DFT results

crystal & system & method & remark & log10 of the ratio of the uptake rate on Cu(111) to that on SiOCH at 150 °C & log10 of the ratio of the uptake rate on Cu(111) to that on SiOCH at 250 °C & log10 of the ratio of the uptake rate on Cu(111) to that on SiOCH at 350 °C \\
\hline
clean Cu(111) vs. SiOCH modelled as methylated a-SiO$_2$ with 2.8 Si-CH$_3$/nm² and 1.4 OH/nm² & initial uptake of RuO4 after the inhibitor acetylacetone (enol) (100 Pa; a full layer wherever it stays), gas-phase precursor at a pressure of 10 Pa & transition-state theory on rev-vdW-DF2//r2SCAN+rVV10 (no better than guessing on published processes) & this method missed its lab check on sticking probabilities; first steps on ideal surfaces, not a film's selectivity; one patch of a glass that a learned potential made; the slab may have a lower form; this approach missed its lab check on selectivity; uptake on Cu(111) may be too high; uptake on SiOCH may be too low & 13.8 & 11.9 & 10.6 \\